1. a-SiO2 surface, OH coverage 4.1 nm⁻², etch step (*O)3Si(OH) + HCl(g) → (*O)2SiCl(OH) + *OH (HCl breaking the Si-O back bond), at a site where one Si atom starts bonded to O at 1.59, O at 1.61, O at 1.64, O at 1.65 Å, 1.45 nm² cell: transition-state theory on ωB97M-V//r²SCAN+rVV10 (remark: r2SCAN+rVV10 missed its lab check on barriers; one patch of a glass that a learned potential made; one site of one small amorphous model; the surface is metastable, as it has a lower form) log10 of the rate of crossing the barrier in s⁻¹ (from the gas at 1 Torr, per free site, 25 °C) -13.0, log10 of the rate of crossing the barrier in s⁻¹ (from the gas at 1 Torr, per free site, 250 °C) -6.5, log10 of the rate of crossing the barrier in s⁻¹ (from the gas at 1 Torr, per free site, 600 °C) -3.0, log10 of the rate constant of crossing the barrier in s⁻¹ (from the adsorbed state, 25 °C) -9.2, log10 of the rate constant of crossing the barrier in s⁻¹ (from the adsorbed state, 250 °C) 0.0, log10 of the rate constant of crossing the barrier in s⁻¹ (from the adsorbed state, 600 °C) 4.8
2. gas-phase dissociative electron attachment e⁻ + BMeF2 → BMeF + F⁻: PBE0-D3(BJ)//ωB97X-D3(BJ) (remark: not checked against measurements) thermochemical threshold energy at 0 K 3.99 eV
3. Σ5 (210)[001] symmetric tilt grain boundary in rock-salt TiC: r2SCAN meta-GGA shortest C-C distance 1.46 Å, shortest C-Ti distance 1.99 Å, shortest Ti-Ti distance 2.50 Å
4. (100) face of bare copper, ordered monolayer of the carboxylic acid C19H38O2 (R-COOH → RCOO* + ½ H2, R = octadecyl), 5.26 molecules per nm², 2 per cell: rev-vdW-DF2 number of gauche bonds in the tails 0 per cell, mean number of bonds to the surface 2 per molecule, mean bond length from the molecule's O to the surface's Cu 1.96 Å
5. MoO2Br(ads) → MoOBr(ads) + O(ads) on the Mo(321) surface: RPBE//rev-vdW-DF2 (remark: no saddle was found on the path) energy of the proposed path's top above the adsorbed reactant 0.54 eV
6. Ru [P63/mmc], jump of one solute V atom into a neighboring Ru vacancy, 2.64 Å jump with fractional vector 0.33, 0.67, 0.5: r²SCAN + a wind-force scattering model (remark: this method missed its lab check; its sign is often wrong in transition metals) electron-wind coefficient K, the wind's effective charge times the resistivity (negative if pushed along the electron flow) (current along the jump) 122 μΩ cm, electron-wind coefficient K, the wind's effective charge times the resistivity (negative if pushed along the electron flow) (current along c) 113 μΩ cm, electron-wind coefficient K, the wind's effective charge times the resistivity (negative if pushed along the electron flow) (current across c) 139 μΩ cm
7. amorphous InZnO_x (In/Zn = 1/3), mean spectrum of 8 random O atoms, defect-free, quenched sample 1, 1 eV broadening, energy scale calibrated to ZnO's measured peak: LAK with a full core hole on r²SCAN geometries (remark: not checked against measurements; a learned potential made the glass) peak cross-section of the O K-edge absorption (the only peak) 0.89 Mb
8. lanthanum-doped wurtzite Al0.83Sc0.17N (16.7% of cation sites), stress-free, one quasi-random Al32Sc8La8N48 cell: DFT-LDA longitudinal sound speed along c at open circuit 7.64 km/s
9. low-density amorphous structure of InGaZnO4 at 4.75 grams per cubic centimetre, O atom (bonded to 1 In, 1 Ga and 1 Zn at 1.81 to 2.08 Å), defect-free, quenched sample 1: r2SCAN meta-GGA (remark: such values missed their lab check; a learned potential made the glass) quadrupole coupling C_Q of ¹⁷O -4.25 MHz, field-gradient asymmetry η 0.77
10. wurtzite Al0.67Sc0.33N with La on 8.33% of the cation sites, (0001) film at -1% biaxial strain, one quasi-random Al28Sc16La4N48 cell: r²SCAN+rVV10 volume per cation site 24.25 Å³, c/a ratio 1.564, mean internal parameter u 0.3914, mean in-plane stress (positive if tensile) -2.7 GPa
11. Al5/Ag(111), unreacted with the surface: RPBE (remark: the same calculation in r2SCAN+rVV10 missed its lab check) energy of the heaped or upright form less the flat-lying form 0.45 eV
12. silicon-I, substitutional carbon complexed with substitutional gold, charge 0, spin 1/2, about Cs symmetry, nucleus: Au with 1 C at 2.23 Å and 3 Si at 2.47 to 2.52 Å, part of the defect, 2.52 Å from the atom with the most spin: DD-PBE0 on HSE06 geometries net spin on the atom (in its Voronoi cell) 0.167 electrons
13. gas-phase reaction SiH3F → SiH2F + H: a collision-limit estimate on ωB97M(2)//PBE0-D3(BJ) with Lindemann falloff (remark: not checked against measurements) log10 of an upper bound on the rate constant in s⁻¹ (300 °C, in 100 Pa of N2) -21.9
14. the gas-phase ion-pair formation e⁻ + NI3 → NI2⁺ + I⁻ + e⁻: r²SCAN-D4//ωB97X-D3(BJ) (remark: not checked against measurements; a ground state's spin is unsure) thermochemical threshold energy at 0 K 6.53 eV
15. O migration (outward) at TaSi2(10-12) (Si termination), 1.0 O atoms/nm², from its most stable site up to 2.15 Å deep to that on the surface: RPBE + harmonic transition-state theory on rescaled rev-vdW-DF2 geometries and vibrations (remark: not checked against measurements; a lower route may have been missed) log10 of the rate constant in s⁻¹ (200 °C) 5.1, log10 of the rate constant in s⁻¹ (300 °C) 6.4, log10 of the rate constant in s⁻¹ (400 °C) 7.4
16. gas-phase dissociative ionization e⁻ + BH(NMe2)2 → B(NMe2)2⁺ + H + 2 e⁻: r²SCAN-D4//ωB97X-D3(BJ) (remark: not checked against measurements) thermochemical threshold energy at 0 K 9.36 eV
17. an isolated pair of neutral Ti and Cs atoms, lowest electronic state found, relative to the separate atoms: scalar-relativistic r²SCAN (remark: not checked against measurements) interaction energy (0.7 Å apart) 643.9 eV, interaction energy (0.8 Å apart) 410.0 eV, interaction energy (0.9 Å apart) 273.1 eV
18. GaF3(s) [R-3c], etch reaction GaF3(s) + 3 CH3OH(g) → Ga(OCH3)3(g) + 3 HF(g): ωB97M-V//r²SCAN+rVV10 (remark: only r2SCAN+rVV10 has a lab check's verdict) overall reaction energy per atom removed 3.55 eV
19. Pbcn HfO2 (001) slab in vacuum (6 cation layers), indexed on a 4.9 × 5.7 × 5.2 Å cell, bare: r²SCAN+rVV10 (remark: not checked against measurements; the k-mesh can miss a band edge) ionisation energy (mean of both faces) 6.85 eV, electron affinity (mean of both faces) 2.73 eV, computed band gap (counting any surface states) 4.1 eV
20. MFM capacitor at V = 0 (film: Pca21 Hf0.5Zr0.5O2 (001), both electrodes: TiN (111) with Ti termination), 8 cation planes thick, ordered alloy, rock-salt TiN strained to fit the film, abrupt single-domain model, polarization counted from cubic fluorite, with Ti in place of all the outermost cations at its top interface, polarized away from the top interface: TASK on r²SCAN+rVV10 geometries (remark: not checked against measurements; the film became distorted at an interface; the reference film became distorted at an interface) shift of the top interface's electron barrier from the stoichiometric interface's 0.48 eV
21. aqueous Ti–N bond cleavage by H2O2 (O–O bond intact) in the Ti(OH)3-NHTi(OH)3 cluster model of an oxidized titanium nitride surface, 3 further explicit waters, etchant at 1 mol/L, a path on which the metal first binds the new group: r²SCAN-D4/SMD//B3LYP-D4 (remark: this method missed its lab check; includes the metal's uptake of water; the metal may hold too few waters; forms with a further bridge, which can be much lower, were left out) Gibbs energy of the reactant complex relative to the separated reactants (25 °C) -18.3 kJ/mol, Gibbs energy of the first transition state relative to the separated reactants (Ti-O forms, 25 °C) -10.2 kJ/mol, Gibbs energy of the first intermediate relative to the separated reactants (with the bond whole and a new group other than water on the metal, 25 °C) -23.6 kJ/mol, Gibbs energy of the second transition state relative to the separated reactants (H transfer, 25 °C) -1.7 kJ/mol, Gibbs energy of the second intermediate relative to the separated reactants (with the bond whole and a new group other than water on the metal, 25 °C) -29.8 kJ/mol, Gibbs energy of the third intermediate relative to the separated reactants (with the bond whole and a new group other than water on the metal, 25 °C) -82.2 kJ/mol
22. amorphous SiO2 with one OH group to six Si (modelled as Si36O75H6), reaction Si-OH + NH3 → Si-NH2 + H2O of one molecule with one Si-OH bond, at one 1.61 Å bond picked as typical, with the attacked Si bonded to 4 O, and the leaving O to 1 H and 1 Si at an angle of 125° to the bond: PBE0-D3(BJ) on r²SCAN+rVV10 geometries (remark: the glass is a bond-switching model) computed gap of the cell at Γ (before the molecule comes) 8.26 eV, computed gap of the cell at Γ (with the molecule beside it, before it reacts) 7.73 eV, computed gap of the cell at Γ (at the transition state) 7.05 eV, computed gap of the cell at Γ (in the product) 6.80 eV
23. non-crystalline In–Ga–Zn oxide with [In]:[Ga]:[Zn] = 2:1:1, In atom (neighbours O at 2.06, 2.07, 2.08, 2.13 and 2.50 Å; nearest metal Ga at 3.11 Å; 2.34 Å from the defect) at an O vacancy (charge +1; the missing O was bonded to 3 In and 1 Zn; nearest metals In at 2.0 Å, Zn at 2.1 Å, In at 2.3 Å, In at 2.3 Å and In at 3.7 Å): r2SCAN meta-GGA (remark: a learned potential made the glass; it may ionize in a larger cell; this form is never the stable one in HSE06) net s spin on the atom (in its PAW sphere) 0.010 electrons, net p spin on the atom (in its PAW sphere) 0.006 electrons, net d spin on the atom (in its PAW sphere) 0.003 electrons
24. polar orthorhombic (Pca21) Hf0.5Zr0.5O2 with Sr on 3.12% of the cation sites and compensating vacancies on 1.56% of the O sites, stress-free, one quasi-random Zr16Hf15SrO63 cell, lowest unconstrained path found for polarization reversal in 32 formula units: r²SCAN+rVV10 (remark: not checked against measurements) switching barrier 45.4 meV per formula unit
25. hydroxylated wurtzite ZnO(10-10) with 3.0 terminal OH, 3.0 bridging OH and 3.0 H2O per nm², with CO adsorbed, coverage 0.75 per nm², reacted: CHO2 (with OH from the surface, on Zn): r²SCAN+rVV10 (remark: not checked against measurements; other products may be lower) reactive adsorption energy from the gas (negative if exothermic) -0.32 eV
26. ZnO in the P63mc structure containing 5.9×10²⁰ zirconium impurities per cubic centimeter on 1.39% of the zinc lattice positions, periodic array of neutral dopants, at the undoped r2SCAN lattice, no spin-orbit coupling: r2SCAN meta-GGA (remark: not checked against measurements) Fermi level above the conduction band edge (undoped host with as many electrons in rigid bands) 1.216 eV, density of states at the Fermi level (undoped host with as many electrons in rigid bands) 2e+21 per eV per cm³
27. isolated system of one neutral magnesium atom and one neutral mercury atom, lowest electronic state found, positive if the Hg end is positive: scalar-relativistic r²SCAN dipole moment (1.2 Å apart) -0.84 D, dipole moment (1.3 Å apart) -0.63 D, dipole moment (1.4 Å apart) -0.51 D, dipole moment (1.5 Å apart) -0.46 D, dipole moment (1.6 Å apart) 1.04 D, dipole moment (1.8 Å apart) 0.96 D
28. bare Au(111), ordered monolayer of the thiol C11H24S (R-SH → RS* + ½ H2, R = undecyl), 3.92 molecules per nm², 2 per cell: rev-vdW-DF2 (remark: this kind of calculation missed its lab check; without the metal adatoms that real thiolates bind; without the herringbone reconstruction) monolayer thickness (from the uncoated surface's top atom to the molecules', not counting H) 11.8 Å
29. rhodium [#225], substitutional cadmium: PBEsol + defect scattering theory residual resistivity in the dilute limit 2.99 μΩ cm per at.%
30. Pca2_1 HfO2:Sn with 6.25% Sn on the cation sublattice and 3.12% uncompensated O vacancies on the O sublattice, stress-free, one quasi-random Hf30Sn2O62 cell: r²SCAN+rVV10 density 10.281 g/cm³, effective polar phonon frequency 302 cm-1
31. La2Ni5C3 [P4/mbm], r2SCAN structure: r²SCAN + Boltzmann transport with a constant relaxation time (remark: this method missed its lab check on Hall coefficients for a constant mean free path) ordinary weak-field Hall coefficient at 295 K (negative if electron-like) (field along a) 66.7 ×10⁻¹⁰ m³/C, ordinary weak-field Hall coefficient at 295 K (negative if electron-like) (field along c) 86.4 ×10⁻¹⁰ m³/C, ordinary weak-field Hall coefficient at 295 K (negative if electron-like) (averaged over directions) 73.3 ×10⁻¹⁰ m³/C
32. gaseous SiF4(PMe3), name: tetrafluoro(trimethylphosphine)silicon: B2GP-PLYP-D3(BJ)//ωB97X-D3(BJ) (remark: not checked against measurements) vertical ionization energy 9.96 eV, adiabatic ionization energy (the cation is in loosely held pieces) 7.73 eV